Q: What does r2SCAN+rVV10 give for Bi14SnTcAs8S12 [P3m1]?
A: The formation energy from the elements is -0.19 eV/atom.

Task: estimate the r2SCAN+rVV10 result for 3R-zinc indium sulfide.
Answer: formation energy from the elements -0.76 eV/atom

Task: estimate the revTPSS result for ZnSrSi [P-6m2, no. 187].
Answer: formation energy from the elements -0.41 eV/atom

Task: estimate the r2SCAN+U result for KAg23Ni7AuF48 [P-1].
Answer: formation energy from the elements -1.54 eV/atom

Q: What does HSE give for Al5Ag6Si6BO24 [P1, no. 1]?
A: The formation energy from the elements is -2.35 eV/atom.

Task: estimate the r2SCAN+U result for Mo2MnO4 [Fd-3m, no. 227].
Answer: formation energy from the elements -1.98 eV/atom

Task: estimate the r2SCAN+rVV10 result for AlKTeSe [Fmmm, no. 69].
Answer: formation energy from the elements -1.12 eV/atom

Q: What does HSE give for anatase TiO2 [I41/amd]?
A: The formation energy from the elements is -3.21 eV/atom.
As measured, TiO2 (I41/amd) has a formation enthalpy of -939.7 kJ/mol (anatase, 298 K).

Task: estimate the r2SCAN+rVV10 result for Pb2Cs2Se3 [P213, no. 198].
Answer: formation energy from the elements -1.01 eV/atom

Q: What does r²SCAN give for rubidium metatitanate (Rb2TiO3) [C2/c, no. 15]?
A: The formation energy from the elements is -2.56 eV/atom.

Q: What does HSE give for Ta2ScO5N [P21/c, no. 14]?
A: The formation energy from the elements is -2.88 eV/atom.

Q: What does r²SCAN give for In3Ga2Al4As9 [Imm2]?
A: The formation energy from the elements is -0.50 eV/atom.

Task: estimate the r²SCAN result for SnTa2O6 [P-1].
Answer: formation energy from the elements -2.67 eV/atom

Q: What does r²SCAN give for Mo2Nb3ScN6 [P-6, no. 174]?
A: The formation energy from the elements is -1.19 eV/atom.

Q: What does HSE give for GaCaSrPN4 [I-4, no. 82]?
A: The formation energy from the elements is -0.91 eV/atom.

Q: What does r²SCAN give for BaGe2O3 [R32, no. 155]?
A: The formation energy from the elements is -1.83 eV/atom.

Task: estimate the r2SCAN+rVV10 result for CdMg4Te5 [I-4, no. 82].
Answer: formation energy from the elements -0.93 eV/atom

Task: estimate the r2SCAN+rVV10 result for AlZn2CuP8 [P21/c, no. 14].
Answer: formation energy from the elements -0.30 eV/atom

Q: What does GGA-PBEsol give for Mo4CrAs4 [I4/m]?
A: The formation energy from the elements is -0.29 eV/atom.

Q: What does r²SCAN give for NpNaO3 [Pnma, no. 62]?
A: The formation energy from the elements is -2.94 eV/atom.

Q: What does r2SCAN+U+rVV10 give for Fe2O(NO3)4 [C2/c]?
A: The formation energy from the elements is -0.61 eV/atom.

Q: What does r²SCAN give for Ga2TlEr5 [I4/mcm, no. 140]?
A: The formation energy from the elements is -0.57 eV/atom.

Q: What does r2SCAN+U give for α-alumina [R-3c, no. 167]?
A: The formation energy from the elements is -3.40 eV/atom.
When Al2O3 (R-3c) is measured, the formation enthalpy is -399 kcal/mol (α, 298 K).

Q: What does HSE06+D3 give for In3YN4 [I-42m, no. 121]?
A: The formation energy from the elements is -0.40 eV/atom.

Q: What does r2SCAN+U give for Cr5O12 [R-3]?
A: The formation energy from the elements is -1.84 eV/atom.
Experimentally, Cr5O12 (Pbcn) has a formation enthalpy of -2935.1 kJ/mol (298 K).

Q: What does r²SCAN give for CaPbCdHfO6 [R3]?
A: The formation energy from the elements is -2.35 eV/atom.

Task: estimate the r²SCAN result for Zn3PCl2F [Pm, no. 6].
Answer: formation energy from the elements -1.20 eV/atom

Task: estimate the r2SCANh result for Sn15Zn16TeO48 [P1, no. 1].
Answer: formation energy from the elements -1.71 eV/atom

Q: What does r²SCAN give for Ni3CoGe2Si2 [Pmn21, no. 31]?
A: The formation energy from the elements is -0.33 eV/atom.

Q: What does r2SCAN+U give for AgMo2O7 [P-421m]?
A: The formation energy from the elements is -1.49 eV/atom.

Task: estimate the r²SCAN result for PdSiTe2 [I-42d].
Answer: formation energy from the elements -0.02 eV/atom

Task: estimate the HSE06+D3 result for NaWO2N [P212121].
Answer: formation energy from the elements -1.54 eV/atom